the gas-phase ligand exchange CpIr(COD) + CH₃OH → Ir(CH₃O)(COD) + CpH (cod: 1,5-cyclooctadiene) was studied in PW6B95-D3(BJ)//ωB97X-D3(BJ) (remark: the same calculation in ωB97M-V missed its lab check on transition metals' reaction enthalpies), where its enthalpy change of the reaction at 298 K equals 185.6 kJ/mol.
Within r2SCAN-D4//ωB97X-D3(BJ), the protolytic elimination of CH₄ from Ga(CH₃)₂(NH₂) + NH₃ to form Ga(CH₃)(NH₂)₂ in the gas phase is found to have an enthalpy change of the reaction at 298 K of -52.2 kJ/mol.
Within PW6B95-D3(BJ)//ωB97X-D3(BJ), the gas-phase reaction Hf(CH3O)(MeCp)2(CH3) + cyclo[OSiH2OSiH2OSiH2] → Hf(OSiH2OSiH2OSiH2OCH3)(MeCp)2(CH3) (second reactant: a molecular model of a siloxane ring of three Si; surface modeled: silica) (remark: not checked against measurements) is found to have an enthalpy change of the reaction at 298 K of -63.2 kJ/mol.
Within PBE0-D3(BJ)//ωB97X-D3(BJ), the gas-phase reaction of HfCl₄ with CH₃C(O)OH to form Hf(CH₃C(O)O)Cl₃ by proton transfer and HCl elimination (remark: the same calculation in ωB97M-V missed its lab check on transition metals' reaction enthalpies) is found to have an enthalpy change of the reaction at 298 K of -11.6 kJ/mol.
Within r2SCAN-D4//ωB97X-D3(BJ), the gas-phase protolysis MnCp2 + HCl → MnCpCl + CpH (remark: the same calculation in ωB97M-V missed its lab check on transition metals' reaction enthalpies; a ground state's spin is unsure) is found to have an enthalpy change of the reaction at 298 K of -54.5 kJ/mol.
Within PW6B95-D3(BJ)//ωB97X-D3(BJ), the gas-phase protolysis TaH3Cp2 + HCOOH → TaH3(HCOO)Cp + CpH (remark: the same calculation in ωB97M-V missed its lab check on transition metals' reaction enthalpies) is found to have an enthalpy change of the reaction at 298 K of 90.3 kJ/mol.
the gas-phase oxidative addition NbHCp2 + CH3OH → NbH2(CH3O)Cp2 was studied in r2SCAN-D4//ωB97X-D3(BJ) (remark: the same calculation in ωB97M-V missed its lab check on transition metals' reaction enthalpies; the path may end in a higher isomer of the product), where its enthalpy change of the reaction at 298 K equals -107.1 kJ/mol.
the gas-phase ligand exchange MoHCp(CO)3 + Al(CH3)3 → Mo(CH3)Cp(CO)3 + AlH(CH3)2 was studied in PW6B95-D3(BJ)//ωB97X-D3(BJ) (remark: not checked against measurements), where its enthalpy change of the reaction at 298 K equals 80.1 kJ/mol.
Within CCSD(T)//ωB97X-D3(BJ), the gas-phase reaction of RuCl₄ with HN(CH₃)₂ to form Ru(N(CH₃)₂)Cl₃ by proton transfer and HCl elimination (remark: the same calculation in ωB97M-V missed its lab check on transition metals' reaction enthalpies; a ground state's spin is unsure) is found to have an enthalpy change of the reaction at 298 K of -61.6 kJ/mol.
Within PW6B95-D3(BJ)//ωB97X-D3(BJ), the gas-phase abstraction pathway from ReF₆ + SiCl₃ to ReF₅ + SiCl₃F (remark: the same calculation in ωB97M-V missed its lab check on transition metals' reaction enthalpies; strong spin-orbit coupling is left out) is found to have an enthalpy change of the reaction at 298 K of -260.4 kJ/mol.
the gas-phase insertion Ta(CH3)3Cl2 + GeH2 → Ta(GeH2CH3)(CH3)2Cl2 was studied in PBE0-D3(BJ)//ωB97X-D3(BJ) (remark: the same calculation in ωB97M-V missed its lab check on transition metals' reaction enthalpies), where its enthalpy change of the reaction at 298 K equals -181.9 kJ/mol.
SiH₃I + AlH₃ → SiH₄ + AlH₂I (gas-phase ligand exchange) was studied in PBE0-D3(BJ)//ωB97X-D3(BJ) (remark: not checked against measurements), where its enthalpy change of the reaction at 298 K equals -75.1 kJ/mol.
Within PW6B95-D3(BJ)//ωB97X-D3(BJ), the protolytic elimination of HCl from Nb(CH₃O)Cl₄ + CH₃OH to form Nb(CH₃O)₂Cl₃ in the gas phase (remark: the same calculation in ωB97M-V missed its lab check on transition metals' reaction enthalpies) is found to have an enthalpy change of the reaction at 298 K of -26.1 kJ/mol.
the gas-phase protolysis Ru(acac)3 + HI → Ru(acac)2I + Hacac (Hacac: acetylacetone (enol), acac: acetylacetonate) was studied in PBE0-D3(BJ)//ωB97X-D3(BJ) (remark: the same calculation in ωB97M-V missed its lab check on transition metals' reaction enthalpies), where its enthalpy change of the reaction at 298 K equals 25.7 kJ/mol.
WO(CH₃)Cl₃ + Al(CH₃)₃ → WO(CH₃)₂Cl₂ + Al(CH₃)₂Cl (gas-phase ligand exchange) was studied in PW6B95-D3(BJ)//ωB97X-D3(BJ) (remark: not checked against measurements), where its enthalpy change of the reaction at 298 K equals -56.4 kJ/mol.
the gas-phase formation of SiH₂ISiHCl₂ and HI from SiH₂I₂ and SiH₂Cl₂ by silylation was studied in PBE0-D3(BJ)//ωB97X-D3(BJ) (remark: not checked against measurements), where its enthalpy change of the reaction at 298 K equals 68.4 kJ/mol.
the gas-phase reaction Hf(CH3O)(MeCp)2(CH3) + cyclo[CH2SiH2CH2SiH2] → Hf(CH2SiH2CH2SiH2OCH3)(MeCp)2(CH3) (second reactant: a molecular model of a carbosilane ring of two Si; surface modeled: a low-k organosilicate) was studied in PBE0-D3(BJ)//ωB97X-D3(BJ) (remark: not checked against measurements), where its enthalpy change of the reaction at 298 K equals -44.5 kJ/mol.
the gas-phase reaction Ni(dmap)2 + OH → Ni(CH₃N(CH₂)CH₂CH(CH₃)O)(dmap) + H₂O (dmap: 1-dimethylamino-2-propoxide) was studied in ωB97M-V//ωB97X-D3(BJ) (ωB97X-V for some structures) (remark: this method missed its lab check on transition metals' reaction enthalpies; spin-contaminated), where its enthalpy change of the reaction at 298 K equals -108.2 kJ/mol, its molar Gibbs energy change on reaction at 100 °C and a pressure of 1 bar equals -120.0 kJ/mol, its molar Gibbs energy change on reaction at 200 °C and a pressure of 1 bar equals -122.7 kJ/mol, its molar Gibbs energy change on reaction at 300 °C and a pressure of 1 bar equals -125.4 kJ/mol and its molar Gibbs energy change on reaction at 400 °C and a pressure of 1 bar equals -128.0 kJ/mol.
In(CH₃)Cl₂ + Al(CH₃)₃ → In(CH₃)₂Cl + Al(CH₃)₂Cl (gas-phase ligand exchange) was studied in r2SCAN-D4//ωB97X-D3(BJ) (remark: not checked against measurements), where its enthalpy change of the reaction at 298 K equals -43.6 kJ/mol.
Within PW6B95-D3(BJ)//ωB97X-D3(BJ), the gas-phase abstraction Ir(EtCp)(CO)2 + CH3 → Ir(cyclo[C(CHCH3)CHCHCHCH])(CO)2 + CH4 (remark: the same calculation in ωB97M-V missed its lab check on transition metals' reaction enthalpies) is found to have an enthalpy change of the reaction at 298 K of -79.3 kJ/mol.
the protolytic elimination of C₂H₆ from Al(C₂H₅)₂F + HF to form Al(C₂H₅)F₂ in the gas phase was studied in r2SCAN-D4//ωB97X-D3(BJ), where its enthalpy change of the reaction at 298 K equals -200.3 kJ/mol.
the gas-phase abstraction Ir(Me-amd)(CO)2 + O → Ir(CH3NC(CH3)NCH2)(CO)2 + OH (Me-amd: N,N'-dimethylacetamidinate) was studied in PBE0-D3(BJ)//ωB97X-D3(BJ) (remark: the same calculation in ωB97M-V missed its lab check on transition metals' reaction enthalpies), where its enthalpy change of the reaction at 298 K equals -69.4 kJ/mol.
Within ωB97M-V//ωB97X-D3(BJ), vapor-phase GeH₂ insertion into a bond of Al(CH₃)₂Cl producing Al(GeH₂Cl)(CH₃)₂ (remark: the bond is only partly broken in the product) is found to have an enthalpy change of the reaction at 298 K of -104.0 kJ/mol, a molar Gibbs energy change on reaction at 100 °C and a pressure of 1 bar of -44.1 kJ/mol, a molar Gibbs energy change on reaction at 200 °C and a pressure of 1 bar of -28.2 kJ/mol, a molar Gibbs energy change on reaction at 300 °C and a pressure of 1 bar of -12.6 kJ/mol and a molar Gibbs energy change on reaction at 400 °C and a pressure of 1 bar of 2.8 kJ/mol.
the gas-phase oxidative addition Rh(EtCp) + PH3 → RhH(EtCp)(PH2) was studied in PW6B95-D3(BJ)//ωB97X-D3(BJ) (remark: the same calculation in ωB97M-V missed its lab check on transition metals' reaction enthalpies), where its enthalpy change of the reaction at 298 K equals -181.1 kJ/mol.
Within ωB97M-V//ωB97X-D3(BJ), the gas-phase oxidative addition Ir(hfac)(CO)₂ + SiH₂Cl₂ → Ir(SiH₂Cl)(hfac)Cl(CO)₂, hfac = 1,1,1,5,5,5-hexafluoropentane-2,4-dionate (hfac: hexafluoroacetylacetonate) (remark: this method missed its lab check on transition metals' reaction enthalpies) is found to have an enthalpy change of the reaction at 298 K of -6.6 kJ/mol, a molar Gibbs energy change on reaction at 100 °C and a pressure of 1 bar of 58.6 kJ/mol, a molar Gibbs energy change on reaction at 200 °C and a pressure of 1 bar of 76.9 kJ/mol, a molar Gibbs energy change on reaction at 300 °C and a pressure of 1 bar of 95.0 kJ/mol and a molar Gibbs energy change on reaction at 400 °C and a pressure of 1 bar of 113.0 kJ/mol.
Nb(CH₃)₂Cl₃ + Al(CH₃)₃ → Nb(CH₃)₃Cl₂ + Al(CH₃)₂Cl (gas-phase ligand exchange) was studied in PW6B95-D3(BJ)//ωB97X-D3(BJ) (remark: not checked against measurements), where its enthalpy change of the reaction at 298 K equals -20.6 kJ/mol.
Within PW6B95-D3(BJ)//ωB97X-D3(BJ), the gas-phase abstraction Rh(EtCp)(chd) + CH3 → Rh(cyclo[C(CH2CH2)CHCHCHCH])(chd) + CH4 (chd: 1,3-cyclohexadiene) (remark: the same calculation in ωB97M-V missed its lab check on transition metals' reaction enthalpies) is found to have an enthalpy change of the reaction at 298 K of -20.4 kJ/mol.
Within PBE0-D3(BJ)//ωB97X-D3(BJ), the gas-phase ligand exchange Ru(CH3)Cp(CO)2 + SiH3N(CH3)2 → Ru(N(CH3)2)Cp(CO)2 + SiH3CH3 (remark: not checked against measurements) is found to have an enthalpy change of the reaction at 298 K of 62.1 kJ/mol.
Within PW6B95-D3(BJ)//ωB97X-D3(BJ), GeCl₄ + GeH₄ → GeHCl₃ + GeH₃Cl (gas-phase ligand exchange) (remark: not checked against measurements) is found to have an enthalpy change of the reaction at 298 K of -7.7 kJ/mol.
Within r2SCAN-D4//ωB97X-D3(BJ), the gas-phase oxidative addition Ir(C2H4)Cp + Cl2 → Ir(C2H4)CpCl2 (remark: the same calculation in ωB97M-V missed its lab check on transition metals' reaction enthalpies) is found to have an enthalpy change of the reaction at 298 K of -372.0 kJ/mol.
Within ωB97M-V//ωB97X-D3(BJ), SnH(CH₃)₃ + AlH₃ → SnH₂(CH₃)₂ + AlH₂(CH₃) (gas-phase ligand exchange) (remark: not checked against measurements) is found to have an enthalpy change of the reaction at 298 K of -21.2 kJ/mol, a molar Gibbs energy change on reaction at 100 °C and a pressure of 1 bar of -30.0 kJ/mol, a molar Gibbs energy change on reaction at 200 °C and a pressure of 1 bar of -32.3 kJ/mol, a molar Gibbs energy change on reaction at 300 °C and a pressure of 1 bar of -34.6 kJ/mol and a molar Gibbs energy change on reaction at 400 °C and a pressure of 1 bar of -37.0 kJ/mol.
Within r2SCAN-D4//ωB97X-D3(BJ), the gas-phase insertion ScCp2Cl + SiCl2 → Sc(SiCl3)Cp2 (remark: the same calculation in ωB97M-V missed its lab check on transition metals' reaction enthalpies; the bond is only partly broken in the product) is found to have an enthalpy change of the reaction at 298 K of -118.3 kJ/mol.